Computed values

tetragonal Ag1 La1 Sn2 (P4/nmm) by r2SCAN → DOS at the Fermi level (SOC included) 0.48 per eV per atom
cubic strontium copper titanate (Im-3) by HSE06 → calculated minimum vertical gap between the valence and conduction bands 3.32 eV